First-principles data

* intermetallic Ba2Ag5Zn5 (Pmmm, No. 47): DFT-r2SCAN mean Bader charge (Ba) 1.21 e, mean Bader charge (Ag) -0.43 e, mean Bader charge (Zn) -0.06 e
* Ni3RuB2 (nickel ruthenium boride) (C2/m, No. 12): DFT-r2SCAN mean Bader charge (Ni) 0.08 e, mean Bader charge (Ru) 0.10 e, mean Bader charge (B) -0.16 e
* Bi2MnCl8 (bismuth manganese chloride) (C2/m, No. 12): r2SCAN+U+rVV10 mean Bader charge (Bi) 1.77 e, mean Bader charge (Mn) 1.46 e, mean Bader charge (Cl) -0.63 e
* SrCaCrF7 (strontium calcium chromium fluoride) (Pnma, No. 62): r2SCAN+U mean Bader charge (Sr) 1.75 e, mean Bader charge (Ca) 1.70 e, mean Bader charge (Cr) 2.06 e, mean Bader charge (F) -0.79 e
* α-Bi4P6Se18: r2SCAN+rVV10 mean Bader charge (Bi) 1.20 e, mean Bader charge (P) 0.40 e, mean Bader charge (Se) -0.40 e
* La6As3P2Te (C2/m, No. 12): r2SCAN+rVV10 mean Bader charge (La) 1.66 e, mean Bader charge (As) -1.71 e, mean Bader charge (P) -1.78 e, mean Bader charge (Te) -1.29 e
* RbCeScCl6 (rubidium cerium scandium chloride) (C2/c, No. 15): r2SCAN+U mean Bader charge (Rb) 0.90 e, mean Bader charge (Ce) 1.96 e, mean Bader charge (Sc) 1.77 e, mean Bader charge (Cl) -0.77 e
* LiCN (Pnma, No. 62): DFT-r2SCAN mean Bader charge (Li) 0.90 e, mean Bader charge (C) 0.78 e, mean Bader charge (N) -1.68 e
* SbI5F6 (P-1, No. 2): r2SCAN+rVV10 mean Bader charge (Sb) 3.39 e, mean Bader charge (I) 0.20 e, mean Bader charge (F) -0.73 e
* Ca2YBiO6 (calcium yttrium bismuth oxide) (R3, No. 146): DFT-r2SCAN mean Bader charge (Ca) 1.60 e, mean Bader charge (Y) 2.23 e, mean Bader charge (Bi) 2.58 e, mean Bader charge (O) -1.33 e
* Tl2NpO4 (thallium neptunium oxide) (I4/mmm, No. 139): r2SCAN+U mean Bader charge (Tl) 0.78 e, mean Bader charge (Np) 2.81 e, mean Bader charge (O) -1.09 e
* intermetallic YCuAg2 (Cmcm, No. 63): DFT-r2SCAN mean Bader charge (Y) 1.72 e, mean Bader charge (Cu) -0.40 e, mean Bader charge (Ag) -0.66 e
* BaFe3(CO3)4 (R3): r2SCAN+U mean Bader charge (Ba) 1.66 e, mean Bader charge (Fe) 1.57 e, mean Bader charge (C) 2.36 e, mean Bader charge (O) -1.32 e
* Rb3Li2F6 (rubidium lithium fluoride) (Fmmm, No. 69): DFT-r2SCAN mean Bader charge (Rb) 0.90 e, mean Bader charge (Li) 0.91 e, mean Bader charge (F) -0.75 e
* CeEuB8 (Cmmm): DFT-r2SCAN mean Bader charge (Ce) 1.64 e, mean Bader charge (Eu) 1.43 e, mean Bader charge (B) -0.38 e
* intermetallic W2Fe3Al2 (R3m, No. 160): DFT-r2SCAN mean Bader charge (W) 0.19 e, mean Bader charge (Fe) -1.46 e, mean Bader charge (Al) 2.00 e
* LaRh4Cu (P-6m2): DFT-r2SCAN mean Bader charge (La) 1.62 e, mean Bader charge (Rh) -0.40 e, mean Bader charge (Cu) -0.01 e
* Ta4FeAs (P4/mcc): DFT-r2SCAN mean Bader charge (Ta) 0.67 e, mean Bader charge (Fe) -1.38 e, mean Bader charge (As) -1.29 e
* C4H8CuN2O4 (P21/c): r2SCAN+rVV10 mean Bader charge (N) -1.14 e, mean Bader charge (H) 0.26 e, mean Bader charge (Cu) 1.16 e, mean Bader charge (C) 1.01 e, mean Bader charge (O) -1.25 e
* Cu3ZrSe4 (copper zirconium selenide) (Amm2, No. 38): DFT-r2SCAN mean Bader charge (Cu) 0.47 e, mean Bader charge (Zr) 1.98 e, mean Bader charge (Se) -0.85 e
* Au3GaSb (gold gallium antimonide) (P2_1/m, No. 11): DFT-r2SCAN mean Bader charge (Au) -0.44 e, mean Bader charge (Ga) 0.70 e, mean Bader charge (Sb) 0.63 e
* AgCd2GaS4 (I-42m): DFT-r2SCAN mean Bader charge (Ag) 0.43 e, mean Bader charge (Cd) 0.95 e, mean Bader charge (Ga) 1.33 e, mean Bader charge (S) -0.91 e
* C20H11F2NO2 (P-1): r2SCAN+rVV10 mean Bader charge (C) 0.21 e, mean Bader charge (H) 0.08 e, mean Bader charge (O) -1.18 e, mean Bader charge (N) -1.27 e, mean Bader charge (F) -0.69 e
* SrPd6Ge4 (strontium palladium germanide) (P-6m2, No. 187): DFT-r2SCAN mean Bader charge (Sr) 1.38 e, mean Bader charge (Pd) -0.37 e, mean Bader charge (Ge) 0.20 e
* CsCuS4 (P212121): r2SCAN+rVV10 mean Bader charge (Cs) 0.82 e, mean Bader charge (Cu) 0.51 e, mean Bader charge (S) -0.33 e
* YZr2In (P4/mmm): DFT-r2SCAN mean Bader charge (Y) 1.16 e, mean Bader charge (Zr) 0.25 e, mean Bader charge (In) -1.66 e
* LiAmSiO4 (P21/c): DFT-r2SCAN mean Bader charge (Li) 0.90 e, mean Bader charge (Am) 2.14 e, mean Bader charge (Si) 3.30 e, mean Bader charge (O) -1.59 e
* Yb2Cu4As3 (P-62m): DFT-r2SCAN mean Bader charge (Yb) 1.45 e, mean Bader charge (Cu) 0.06 e, mean Bader charge (As) -1.05 e
* Sr5Ba2Sb3O2 (I4/mmm, No. 139): r2SCAN+rVV10 mean Bader charge (Ba) 1.19 e, mean Bader charge (Sr) 1.38 e, mean Bader charge (Sb) -2.07 e, mean Bader charge (O) -1.54 e
* LuVO4 (lutetium vanadium oxide) (Cmcm, No. 63): DFT-r2SCAN mean Bader charge (Lu) 2.29 e, mean Bader charge (V) 2.28 e, mean Bader charge (O) -1.14 e
* intermetallic Sc3Pd2Al7 (R-3m, No. 166): DFT-r2SCAN mean Bader charge (Sc) 1.47 e, mean Bader charge (Pd) -2.70 e, mean Bader charge (Al) 0.14 e
* SrTlSbI6 (P312, No. 149): r2SCAN+rVV10 mean Bader charge (Tl) 0.63 e, mean Bader charge (Sr) 1.54 e, mean Bader charge (Sb) 1.08 e, mean Bader charge (I) -0.54 e